At the r2SCAN meta-GGA level, substitutional Ti on the Zn site in B4 zinc monoxide (charge +2, atom: Zn with 4 O at 1.94 to 2.10 Å, 3.3 Å from the defect) shows a Zn Bader charge q (ground state) of 1.28 e and a Bader charge difference Δq of Zn (defective minus pristine crystal) of 0.01 e.